Computed values

At the HSE06+D3(BJ) level, Bi2Se3 (P-3m1) shows a theoretical direct band gap of 0.972 eV. In experiments on Bi2Se3 (tetradymite, R-3m), the band gap is 0.27 eV (298 K). At the HSE06 level, SrPbSn2O6 (R3) shows a theoretical direct band gap of 3.892 eV. According to GW (G0W0@PBE), KNa2Sb (Fm-3m) (+1.6% biaxial strain in the (001) plane) has a theoretical direct band gap of 1.452 eV. Measurements on unstrained KNa2Sb (Fm-3m) find a band gap of 1.0 eV. At the HSE06 level, MgZnS2 (Pna21) (-0.5% biaxial strain in the (001) plane) shows a theoretical direct band gap of 4.045 eV.